Simulation summary

Q: What does DFT-PBE give for Ba2SrAl3Ge3H3 (R3, no. 146)?
A: The formation energy is -0.51 eV/atom.